DFT results

The (114) surface of Hg2SnSiAs4 (I-4) was studied in r²SCAN+rVV10, where its specific surface energy equals 0.68 J m-2.
Within r²SCAN+rVV10, the Sc₅Ga₂Sb(105) surface (I4/mcm, no. 140) is found to have a specific surface energy of 1.36 J m-2.
the KTaWO₆(001) surface (Ima2, no. 46) was studied in r2SCAN, where its specific surface energy equals 0.68 J m-2.
the MnPt₂(118) surface (I4₁/amd, no. 141) was studied in r2SCAN, where its specific surface energy equals 1.93 J m-2.
Within r²SCAN+rVV10, the CoAl₆(111) surface (Cmcm, no. 63) (spin-paired calculation) is found to have a specific surface energy of 1.13 J m-2.
Within r²SCAN+rVV10, the (011) surface of In3SbSe6 (P-1) is found to have a specific surface energy of 0.31 J m-2.
the YNiC(101) surface (P4₂/mmc, no. 131) (spin-paired calculation) was studied in r2SCAN, where its specific surface energy equals 1.87 J m-2.
The (011) surface of NaHgF3 (Pnma) was studied in r²SCAN+rVV10 (remark: perhaps lowered by a distortion), where its specific surface energy equals 0.46 J m-2.